{"formula": "cadmium zinc indium oxide (CdZn2In2O6)", "sg": "No. 160", "xc": "rSCAN", "mean electron mass [electron masses]": 0.17}
{"formula": "K3SbS4 (potassium thioantimonate)", "sg": "No. 36", "case": "ε_biax = +2% in the (001) plane, all other strains zero", "xc": "DFT (PBE)", "mean electron mass [electron masses]": 0.56}
{"formula": "O8 P2 Zn3", "sg": "No. 15", "case": "-2.4% axial strain in the [001] direction", "xc": "DFT (PBE)", "mean electron mass [electron masses]": 0.44}
{"formula": "yavapaiite-type BaSnP2O8", "case": "+2.4% axial strain in the [001] direction", "xc": "DFT (PBE)", "mean electron mass [electron masses]": 0.70}
{"formula": "B4 N3 P1", "sg": "No. 166", "case": "[1-100], [11-20] shear strain component = +4.5%", "xc": "DFT (LDA)", "mean electron mass [electron masses]": 0.67}
{"formula": "ordered Hf0.5Zr0.5O2", "sg": "No. 115", "xc": "AM05", "mean electron mass [electron masses]": 0.81}
{"formula": "ordered AlAs0.5Sb0.5", "sg": "No. 160", "xc": "DFT (LDA)", "mean electron mass [electron masses]": 0.11}
{"formula": "nickel hafnium oxide (NiHfO3)", "sg": "No. 148", "case": "at the lattice parameters of NiTiO3", "xc": "AM05", "mean electron mass [electron masses]": 1.56}
{"formula": "SrPbTi2O6", "sg": "P4/mmm", "case": "on the lattice of SrPbSn2O6", "xc": "DFT (r2SCAN)", "remark": "doubtful", "mean electron mass [electron masses]": 0.74}
{"formula": "indium gallium oxide (InGaO3)", "sg": "No. 148", "case": "[1-100], [11-20] shear strain component = +2.25%", "xc": "DFT (LDA)", "mean electron mass [electron masses]": 0.16}
{"formula": "pyrargyrite (silver thioantimonite)", "case": "at a pressure of 2 GPa", "xc": "DFT (PBE)", "mean electron mass [electron masses]": 0.42}
{"formula": "C6 Si5 Zr1", "sg": "No. 156", "xc": "DFT (PBEsol)", "mean electron mass [electron masses]": 0.32}
{"formula": "aluminum tantalum niobium oxide (Al2TaNbO8)", "sg": "No. 82", "xc": "LAK", "mean electron mass [electron masses]": 3.27}
{"formula": "YScAlN3", "sg": "Cm", "case": "+1% uniaxial strain along [010]", "xc": "DFT (LDA)", "remark": "doubtful: the gap is so narrow that the bands may be inverted", "mean electron mass [electron masses]": 0.29}
{"formula": "ScBiAl2O6", "sg": "R3", "xc": "DFT (PBE)", "mean electron mass [electron masses]": 0.64}
{"formula": "Ge2 Sb4 Se1 Te7", "sg": "No. 8", "case": "-1.6% axial strain in the [010] direction", "xc": "rVV10", "remark": "doubtful: the gap is so narrow that the bands may be inverted", "mean electron mass [electron masses]": 0.14}